Calculated properties

formula & symmetry & case & theory & remark & result \\
\hline
CCoRh2Sc & P4/mmm, tetragonal & Ir_Rh, 1 out of 12 & DFT-r2SCAN & - & density of states within about 0.4 eV of the Fermi energy 0.394 states/eV per atom \\
CsKPb2Bi2 & Cm & Sn substituting for Bi, 1 in 12 & HSEsol & - & density of states within about 0.4 eV of the Fermi energy 0.148 states/eV per atom \\
CuInNi4 & F-43m, cubic & - & DFT-r2SCAN & not the ground state; doubtful & density of states within about 0.4 eV of the Fermi energy 0.939 states/eV per atom \\
BaP2Pt2Y & P-3m1, trigonal & V_Y^{0}, supercell of 24 atoms & mBEEF & - & density of states within about 0.4 eV of the Fermi energy 0.511 states/eV per atom \\
hexagonal Ge3Nb5 & - & Ge_i^{0}, supercell of 32 atoms & DFT (LDA) & - & density of states within about 0.4 eV of the Fermi energy 0.616 states/eV per atom \\
CaO4Pu & R-3m, rhombohedral & V_O^{0} (10-fold site), supercell of 24 atoms & PBEsol+U & doubtful & density of states within about 0.4 eV of the Fermi energy 0.163 states/eV per atom; spin polarisation in the vicinity of the Fermi level 99.59 % \\
As3K2Mo3 & P-6m2, hexagonal & Mo_i^{0}, supercell of 32 atoms & DFT-PBEsol & - & density of states within about 0.4 eV of the Fermi energy 0.482 states/eV per atom \\
Y3Zn & P4/mmm, tetragonal & - & DFT-HSE06 & - & density of states within about 0.4 eV of the Fermi energy 0.982 states/eV per atom \\